First-principles data

Task: estimate the HSE06 ΔSCF result for a Ga atom (bonded to 1 O at 2.26 Å and 2 As at 2.58 to 2.65 Å; 0.0 Å from the defect's centre; 0.2 Å into the GaAs from the interface) at a Ga dangling bond (backed by two As and one O) (charge -1; 0.2 Å into the GaAs from the interface) in a stack of Al2O3 on GaAs(001) (Ga-term.) (remark: atoms' shifts narrowly missed their lab check; one small model of the interface; includes a wider rearrangement of the stack).
Answer: Ga 2p BE shift (reference: mean line position inside defect-free GaAs) -0.85 eV

Task: estimate the PBEsol ΔSCF on HSE06 geometries result for a Ga atom (bonded to 4 N at 1.91 to 1.96 Å; 3.7 Å from the defect's centre; 3.6 Å into the Al0.25Ga0.75N from the interface at the N face (000-1) of GaN) at interstitial H (charge -1; 0.3 Å into the Al0.25Ga0.75N from the interface at the N face (000-1) of GaN) in a stack of pseudomorphic Al0.25Ga0.75N on GaN(0001) (remark: atoms' shifts narrowly missed their lab check; one small model of the interface; the alloy is an ordered stand-in).
Answer: Ga 2p core-level shift relative to the same atom in the defect-free structure -0.43 eV, Ga 2p core-level shift in the initial-state approximation, with respect to the same atom in the absence of the defect -0.42 eV and contribution of final-state screening to the gallium 2p XPS shift compared with the same atom without the defect -0.01 eV

Task: estimate the LAK ΔSCF on r²SCAN geometries result for a Ga atom (neighbours O at 1.82, 1.83 and 1.86 Å; H at 1.60 Å; nearest metal Ga at 3.13 Å; 1.6 Å from the defect) at an O vacancy with one H 2.1 Å away (charge -1; as H on metal; the missing O was bonded to 3 Ga; the metals nearest to the vacant site are Ga at 1.7 Å, In at 1.7 Å, Ga at 2.7 Å, Ga at 3.3 Å and Ga at 3.4 Å) in amorphous In-Ga oxide (In:Ga = 1:1) (remark: not checked against measurements; a learned potential made the glass; metals trap two of the electrons, and in HSE06 such forms are almost never as stable as charge +1; includes a lasting rearrangement of the glass; without the cell's charged background, about 0.2 eV higher per unit of positive charge).
Answer: Ga 2p XPS binding energy shift vs. the mean over Ga atoms in the defect-free film -0.33 eV

Q: What does LAK ΔSCF on r²SCAN geometries give for a Ga atom (neighbours O at 1.84, 1.85 and 1.86 Å; H at 1.67 Å; nearest metal Zn at 2.94 Å; 1.67 Å from the defect) at an O vacancy holding one H (charge +1; as H on metal; the missing O was bonded to 3 Ga; nearest metals Ga at 1.7 Å, Ga at 1.9 Å, Ga at 2.4 Å, Ga at 3.6 Å and Ga at 3.8 Å) in amorphous In-Ga-Zn oxide (In:Ga:Zn = 1:4:1) (remark: not checked against measurements; a learned potential made the glass; without the cell's charged background, about 0.2 eV higher per unit of positive charge)?
A: The Ga 2p XPS binding energy shift vs. the mean over Ga atoms in the defect-free film is 0.37 eV.